| Formula | Symmetry | Case | Method | Remark | Result | lab value |
|---|---|---|---|---|---|---|
| Y3AgZn2(110) | P4/mmm, #123 | slab thickness = 5.0 Å | WC | doubtful: it includes the strain energy of another functional's geometry | E_surf 1.4 J/m^2 | - |
| Hf4Zr2C3N3 | Pmm2, #25 | neutral Zr monovacancy (V_Zr) (site 2 of 2), 24-atom supercell, referenced to the pure elements | r²SCAN | - | formation energy E_f 4.5 eV | - |
| SrCaSn | F-43m, #216 | - | GGA-PBEsol | - | effective mass of electrons 0.44 m_e | - |
| Ba3CaMg(001) | Cmcm, #63 | slab thickness = 12.5 Å | HSE | - | mean density of states in a window of roughly ±0.2 eV centred on EF 1.206 states/eV per atom | - |
| SrLaAgSe3(010) | P21/m, #11 | slab thickness = 8.5 Å | r²SCAN | doubtful: it includes the strain energy of another functional's geometry | E_surf 0.7 J/m^2 | - |
| La2Zn7Ga | P-4m2, #115 | neutral Zn monovacancy (V_Zn) (site 5 of 5), 30-atom supercell, referenced to the pure elements | PET-OMAD-S (machine-learned potential) | - | formation energy E_f 1.0 eV | - |
| orthorhombic barium indium oxide | - | substitutional Si on the In site (Si_In) (6-fold site), 1 out of 8 | HSE | doubtful: it includes the strain energy of another functional's geometry | ΔE_sub -1.6 eV | - |
| ZnBi2O4 | C2/m | Ge substituting for Bi, 1 in 8 | MACE-MPA-0 (machine-learned potential) | - | ΔE_sub 0.1 eV | - |
| GaAl3As4 | P3m1, #156 | neutral Al monovacancy (V_Al) (site 1 of 6), 64 atoms/cell | GGA-PBEsol | doubtful | total spin moment per cell 1.097 μ_B | - |
| Na2Li2ZrO4 | C2/m, #12 | neutral Li self-interstitial (Li_i), 27 atoms/cell | WC | - | total spin moment per cell 0.927 μ_B; highest spin moment of any atom 0.040 μ_B | - |
| Au2Al | Fmmm, #69 | - | HSE12s | - | calculated band gap 0.0 eV | Au2Al (phase not stated): band gap = 0 eV (metallic, no gap) |
| Zr3TiCo2Ni2Ge4 | Pm, #6 | - | HSE | - | calculated band gap 0.0 eV | - |
| NbRu2Cu | P4/mmm, #123 | - | AM05 | - | mean density of states in a window of roughly ±0.4 eV centred on EF 0.945 states/eV per atom | - |
| V6WGe | Pm-3 | neutral W-on-V antisite, 32-atom cell | HSE | - | mean density of states in a window of roughly ±0.4 eV centred on EF 0.580 states/eV per atom | - |
| Pd2SnSe3(0001) | P-3m1, #164 | slab thickness = 15.0 Å | r²SCAN | - | mean density of states in a window of roughly ±0.2 eV centred on EF 0.531 states/eV per atom | - |
| Pt2Al3 | P-3m1 | Zn substituting for Al (11-fold site), 1 in 27 | BEEF-vdW | doubtful | ΔE_sub 0.7 eV | - |
| CaSc4Pd5 | P4/mmm, #123 | - | r2SCAN+D3(BJ)-ATM | - | E_form -0.9 eV atom⁻¹ | - |
| CrRhPt4 | Cm | - | PBEsol+DMFT | - | calculated band gap 0.0 eV | - |
| TaIrZn2 | I-4m2, #119 | neutral Zn monovacancy (V_Zn) (site 2 of 2), 32-atom supercell, referenced to the pure elements | HSE | doubtful: it includes the strain energy of another functional's geometry | formation energy E_f 0.7 eV | - |
| K2TiRuO6 | Fm-3m, #225 | neutral O monovacancy (V_O), 40-atom supercell, referenced to the pure elements | r²SCAN | - | formation energy E_f 2.2 eV | - |
| KMnCl3 | I4/mcm | O substituting for Cl (2-fold site), 1 in 24 | r2SCAN+rVV10 | - | total spin moment per cell 1 μ_B; highest spin moment of any atom 4.482 μ_B | - |
| CaRhGe2 | C2/m, #12 | neutral Ge monovacancy (V_Ge) (site 3 of 3), 32 atoms/cell | WC | - | mean density of states in a window of roughly ±0.4 eV centred on EF 0.503 states/eV per atom | - |
| Hf2AsP | R3m, #160 | - | r²SCAN | - | mean density of states in a window of roughly ±0.4 eV centred on EF 0.180 states/eV per atom | - |
| BaSrAl4O8 | P-31m | neutral Ba interstitial, 42-atom cell, from the pure elements | r²SCAN | - | formation energy E_f 6.0 eV | - |
| GaPO2S2 | P1 | neutral Cu interstitial, 36-atom cell | SCAN+rVV10 | - | total spin moment per cell 0.999 μ_B; highest spin moment of any atom 0.322 μ_B | - |
| Pb5SnTe6 | P2/m, #10 | substitutional Se on the Te site (Se_Te) (site 2 of 4), 1 out of 12 | HSE | doubtful: the cells may differ in a second way, such as a distortion that only some of them made, so their differences needn't come from the stated change | calculated widest band gap in the vicinity of the Fermi level 0.931 eV; calculated ε(lowest unoccupied) − ε(highest occupied) 0.931 eV | - |
| Ag2GeS2Se | Cmc21 | (100) surface, 5.9 Å film | GGA-PBEsol | - | calculated band gap 1.5 eV | - |
| Sr3Pt4Zn4 | Immm, #71 | neutral Zn monovacancy (V_Zn) (3-fold site), 33 atoms/cell | r2SCAN+SOC | - | mean density of states in a window of roughly ±0.4 eV centred on EF 0.336 states/eV per atom | - |
| Hf8CN5 | P1, #1 | substitutional O on the N site (O_N) (site 4 of 5), 1 out of 10 | BEEF-vdW | doubtful: it includes the strain energy of another functional's geometry | ΔE_sub -1.6 eV | - |
| Rb3WO3F3 | R3 | P substituting for O, 1 in 9 | GGA-PBEsol | - | unit-cell edge length a 6.559 Å; lattice parameter c 16.15 Å; mean nearest-neighbor distance dNN of the dopant site 2.349 Å; ΔV_atom/V_atom 4.500 % | - |
| CaBi2O4(010) | Fdd2, #43 | slab thickness = 6.0 Å | r²SCAN | - | ionization potential 5.5 eV | - |
| wolframite-type nickel(II) molybdate | - | substitutional Re on the Ni site (Re_Ni), 1 out of 4 | r2SCAN+rVV10 | not the ground state; doubtful: the result may have an error that comes from the set-up or the analysis | highest spin moment of any atom 1.589 μ_B | - |